Simulation summary

With rev-vdW-DF2, we obtain for CH<sub>3</sub>C(CH)CHC(CH<sub>2</sub>)CH<sub>3</sub>(ads) → CH<sub>3</sub>C(CH)CHC(CH)CH<sub>3</sub>(ads) + H(ads) on the Ru(10-15) surface (remark: this method missed its lab check) an activation barrier from the adsorbed reactant of 0.34 eV.
With r²SCAN-D4/SMD//B3LYP-D4, we obtain for the aqueous hydrolysis of the Si-N bond of Si(NH<sub>2</sub>)<sub>3</sub>-NH<sub>2</sub> (Si3N4 cluster model) assisted by F⁻ (3 further explicit waters, etchant at 1 mol/L, associative path) (remark: this method missed its lab check; the change with temperature is unreliable; ωB97M-V's Si-N barriers are far below those from measured etch rates) a log10 of the Eyring rate per bond in s⁻¹ (80 °C, 1 mol/L of etchant) of -0.8.
Calculations on the reaction AlH3(N(CH3)3)* → AlH3* + N(CH3)3* on Al-terminated θ-CuAl2(001) precovered with 1.1 acac per nm² (1.83 nm² cell, acac: acetylacetonate) with harmonic transition-state theory on optB88-vdW//rev-vdW-DF2 (remark: the same calculation in rev-vdW-DF2 missed its lab check on clean surfaces' barriers; only an estimate, as no saddle converged; may be too fast, as any rise to the separated fragments isn't counted) yield a log10 of the forward rate constant in s⁻¹ (200 °C) of 3.6, a log10 of the forward rate constant in s⁻¹ (300 °C) of 5.3, a log10 of the forward rate constant in s⁻¹ (400 °C) of 6.6 and a log10 of the reaction probability per collision from the gas (300 °C, if the layer doesn't block it) of 0.0.
Calculations on a Zn atom (bonded to 1 N at 1.93 Å and 3 O at 1.99 to 2.18 Å; bonded to the added N; 2.1 Å into the amorphous InGaZnO4 from the interface) at N on O's site with added H (charge 0; 0.6 Å into the amorphous InGaZnO4 from the interface) in a stack of amorphous InGaZnO<sub>4</sub> with an amorphous SiO<sub>2</sub> overlayer (model #2) with HSE06 ΔSCF (remark: atoms' shifts narrowly missed their lab check; one small model of the interface) yield a core-level Zn 2p binding-energy shift (relative to the mean line inside the amorphous InGaZnO4 without the defect) of 0.52 eV.
With RPBE, we obtain for the In<sub>Rh</sub> defect in fcc Rh (remark: the same calculation in PBEsol missed its lab check) a relaxation volume of 5.9 Å³, a slope of the formation energy with tensile biaxial strain in the (111) plane of -132 meV/% and a slope of the formation energy with tensile strain under uniaxial stress along [100] of -36 meV/%.
With PBEsol, we obtain for the step along [0-11] (that of faces tilted towards (100)) on the (211) surface of Mo (Im-3m) (unreconstructed, one layer high, from the vicinal (12 5 5) surface with terraces 15.3 Å wide, mean over the Mo atoms with 8 neighbours within 3.25 Å) an outward displacement from the bulk site (normal to the vicinal surface) of -0.17 Å, a mean change in its bond lengths from the bulk of -2.9 % and a centre of its occupied d states (relative to the Fermi level) of -2.21 eV.
Calculations on the aqueous conversion of [CdCl2(H2O)4] (octahedral, singlet) to [CdCl2(H2O)3] (trigonal bipyramidal, singlet) (balanced by liquid water) with ωB97M-V/SMD//B3LYP-D4 with no outer waters (remark: not checked against measurements) yield a standard Gibbs energy change at 25 °C of -6.6 kJ/mol.
Calculations on AlBr<sub>3</sub>* → AlBr<sub>2</sub>* + Br* on Al/Sc-terminated Al<sub>3</sub>Sc(111) with harmonic transition-state theory on rev-vdW-DF2 (remark: this method missed its lab check on barriers) yield a log10 of the forward rate constant in s⁻¹ (200 °C) of 11.7, a log10 of the forward rate constant in s⁻¹ (300 °C) of 11.9, a log10 of the forward rate constant in s⁻¹ (400 °C) of 12.0, a log10 of the backward rate constant in s⁻¹ (300 °C, per site at unit coverages) of 10.0 and a log10 of the reaction probability per collision from the gas (300 °C) of 0.0.
Calculations on the reaction MoOF5* + H2 → MoHF5(OH)* on amorphous TiO2 with 4.1 OH per nm², carrying the product of O-H* + MoF6 → O-MoF5* + HF (with that O pulled off the surface in the product's settled form) (1.46 nm² cell) with r²SCAN+rVV10 (remark: one patch of a glass that a learned potential made; the precursor's own reaction is doubtful; the reference surface relaxed to a lower form) yield a Bader charge of the reacting O atom at the transition state of -0.81 e and a Bader charge of the reacting Mo atom at the transition state of 2.96 e.
With r²SCAN+rVV10, we obtain for the reaction Si-H* + MoCl5 → Si-Cl* + MoHCl4 on Si(100)-(2×1), with one H on each dimer atom (1.18 nm² cell) (remark: this method missed its lab check on barriers) an activation barrier (from the adsorbed state) of 0.70 eV and a transition-state energy (relative to the separated reactants) of -0.04 eV.
With CCSD(T)//ωB97X-D3(BJ), we obtain for the gas-phase dissociative ionization e⁻ + Ga(vinyl) → Ga⁺ + C2H3 + 2 e⁻ (remark: not checked against measurements) a thermochemical threshold energy at 0 K of 9.02 eV.
Calculations on the reaction O-H* + Ge2H6 → O-GeH2(GeH3)* + H2 on amorphous SiO<sub>2</sub> film surface with an areal OH density of 4.1/nm² (1.45 nm² cell) with optB88-vdW//r²SCAN+rVV10 (remark: not checked against measurements; one patch of a glass that a learned potential made; the slab has a lower form) yield a reaction energy (from the separated reactants to the adsorbed products) of -0.60 eV, a reaction energy (from the separated reactants to the separated products) of -0.57 eV and a desorption energy of the gaseous product of 0.03 eV.
With TASK, we obtain for near-interface oxygen vacancy in a-ZrO<sub>2</sub>/a-Al<sub>2</sub>O<sub>3</sub> (5.2 Å into the amorphous Al2O3 from interface 2, at a site bonded to 3 Al) (remark: one site in one model; a metastable level in HSE06; the same calculation in HSE06 missed its lab check) a transition level above valence band of amorphous ZrO2 (+1/0) of 3.01 eV.
Calculations on gaseous YCl3⁻ (doublet, anion of: yttrium trichloride) with ωB97X-D3(BJ) yield a zero-point energy of 0.072 eV.
With r²SCAN+rVV10//rev-vdW-DF2, we obtain for the reaction AlH2I* → AlHI* + H* on Al/Ni-terminated NiAl(110) (remark: this method puts whole depositions too far uphill) a reaction energy (each species adsorbed separately) of -0.32 eV.
With r²SCAN+rVV10, we obtain for TiO<sub>2</sub> in the anatase structure with Ti-site substitution of 4 Ge per 8 f.u. (one quasi-random cell, stress-free, space group P2221) (remark: not checked against measurements) a mean bond length of Ge of 1.892 Å, an effective coordination number of Ge of 6, a mean bond length of Ti of 1.940 Å and an effective coordination number of Ti of 6.
Calculations on the gas-phase oxidative addition of NH3 to RhCl(PF3) to form RhH(NH2)Cl(PF3) with PBE0-D3(BJ)//ωB97X-D3(BJ) (remark: the same calculation in ωB97M-V missed its lab check on activation energies) yield an activation enthalpy at 298 K (from separated reactants, singlet path) of 4.9 kJ/mol.
With r²SCAN+rVV10, we obtain for a free-standing (10-10) film of 2 cation layers cut from wurtzite (P63mc) GaN (bare) (remark: not checked against measurements; the film left that phase as it relaxed, and what it became depends on the search) an effective coordination number in cation layer 1 (counted from the surface, mean of both faces) of 3.3.
With HSE06, we obtain for the Ti<sub>i</sub> defect in 4H-CSi (P6<sub>3</sub>mc) (4H polytype, charge +2, spin 1, about C3v symmetry, nucleus: Si with 4 C at 1.78 to 2.05 Å and 1 Ti at 2.22 Å, 2.22 Å from the atom with the most spin, mean of 3 alike) (remark: the isotropic part lacks core polarization) an isotropic ²⁹Si hyperfine coupling a of 2.87 MHz and an axial ²⁹Si hyperfine coupling b (A∥ = a + 2b) of -3.12 MHz.
With transition-state theory on HSE06-D3(BJ)//r²SCAN+rVV10 with a CCSD(T) cluster correction, we obtain for the etch step (*N)2(*NH)SiCl + HCl(g) → (*N)2SiCl2···*NH2 (HCl adding across the Si-N back bond (to *NH)) on β-Si3N4(0001) with 6.0 Cl and 6.0 NH per nm² (1.50 nm² cell) (remark: r2SCAN+rVV10 missed its lab check on barriers) a log10 of the rate of crossing the barrier in s⁻¹ (from the gas at 1 Torr, per free site, 25 °C) of -33.4, a log10 of the rate of crossing the barrier in s⁻¹ (from the gas at 1 Torr, per free site, 250 °C) of -18.3, a log10 of the rate of crossing the barrier in s⁻¹ (from the gas at 1 Torr, per free site, 600 °C) of -10.2 and a log10 of the rate constant of crossing the barrier in s⁻¹ (from the adsorbed state, 25 °C) of -26.9.
Calculations on the 90° Shockley partial dislocation in cubic AsGa (F-43m) (Burgers vector 1/6⟨112⟩, line along ⟨110⟩, glide plane (111), core structure: glide set, with the single-period reconstruction, dipole array with cores 20 Å apart) with r²SCAN (remark: not checked against measurements; the cell has little or no gap, so it may not be converged) yield a shortest Ga-As bond (at the As core) of 2.40 Å, a longest Ga-As bond (at the As core) of 2.55 Å and a As-As bond length (at the As core) of 2.71 Å.
With r²SCAN-D4//ωB97X-D3(BJ), we obtain for Br⁻ production by DEA to gas-phase SiHClBr<sub>2</sub> with SiHClBr as the neutral fragment (remark: not checked against measurements) a thermochemical threshold energy at 0 K of 0.51 eV.
With RPBE//rev-vdW-DF2, we obtain for SiC adsorbed on Ir(211) (remark: the same calculation in rev-vdW-DF2 missed its lab check) a formation energy (against CH4(g), SiH4(g) and H2(g)) of 0.40 eV.
With r²SCAN, we obtain for an O atom (bonded to 2 In and 1 Ga; 3.41 Å from the defect) at an O vacancy holding one H (charge -1; as H on metal; the missing O was bonded to 1 In, 1 Ga and 1 Zn; nearest metals Ga at 1.4 Å, In at 1.7 Å, Zn at 2.2 Å, Zn at 3.3 Å and In at 3.5 Å) in a-InGaZnO<sub>4</sub> (remark: not checked against measurements; a learned potential made the glass; metals trap two of the electrons, and in HSE06 such forms are almost never as stable as charge +1; without the cell's charged background, about 0.2 eV higher per unit of positive charge; with the core hole its sign may differ) an initial-state O 1s binding-energy shift (relative to its element's mean in the defect-free film) of -0.23 eV and an initial-state O 1s binding-energy shift (relative to the same atom without the defect) of -0.10 eV.
Calculations on the junction of 7 hcp Ti(0001) monolayers sandwiched between bcc W(110) electrodes (listed from the bottom up, matched at 15:14:15 surface cells, strained by up to 1.3%, close-packed rows parallel) with PBEsol (remark: the same calculation in r2SCAN missed its lab check; an idealized interface) yield a work of adhesion (between the Ti and the upper W) of 5.39 J/m².
With ωB97M-V//ωB97X-D3(BJ), we obtain for the gas-phase dissociative electron attachment e⁻ + Si(NEt2)(OMe)2 → Si(NEt2)(OMe) + OCH3⁻ (remark: not checked against measurements) a thermochemical threshold energy at 0 K of 1.12 eV.
Calculations on hydrogen interstitial defect in a-Ga-Zn-O, Ga/Zn = 2/1 (168-atom sample no. 8, Fermi level at the conduction band minimum, against ½H2) with HSE06 (remark: a learned potential made the glass; not checked against measurements; includes a lasting rearrangement of the glass) yield a formation energy at the most stable site (charge -1, as a hydroxyl beside two trapped electrons) of -0.15 eV.
With ωB97M(2)//PBE0-D3(BJ), we obtain for the gas-phase reaction SiH3(nBu) → SiH4 + C4H8 (C4H8: 1-butene) (remark: not checked against measurements) a reaction enthalpy at 298 K of 115.3 kJ/mol.
With B2GP-PLYP-D3(BJ)//ωB97X-D3(BJ), we obtain for the electron-attachment-induced fragmentation of vapor-phase GeI<sub>2</sub> into GeI⁻ and neutral I (remark: not checked against measurements) a thermochemical threshold energy at 0 K of 1.28 eV.
With ωB97M(2) with measured sublimation enthalpies and rev-vdW-DF2's formation energy of the solid, we obtain for the reaction NiCp2(g) + 2 SiH3Cl(g) → NiSi(s) + 2 CpH(g) + SiCl2(g) + 2 H2(g) (remark: the same calculation in ωB97M-V missed its lab check) a reaction enthalpy at 298 K of 0.43 eV.
Calculations on an O vacancy near the interface of a SiO<sub>2</sub> layer on top of Si<sub>3</sub>N<sub>4</sub> (1.5 Å into the amorphous SiO2 from interface 1, at a site bonded to 2 Si) with HISS (remark: one site in one model; includes a wider rearrangement of the stack; not converged with the cell's size; the same calculation in HSE06 missed its lab check) yield a transition level above valence band of amorphous Si3N4 (+2/0) of 0.48 eV.
Calculations on gaseous SiMeEt (name: ethyl(methyl)silicon) with B2GP-PLYP-D3(BJ)//ωB97X-D3(BJ) yield an adiabatic electron affinity of 0.46 eV.